We ran N12 on N substituting for O (site 1 of 2) in Rb4RhO5 in I4 (1 in 15) and found that its net spin moment of the cell is 6 μB and its largest spin moment on one atom is 1.251 μB.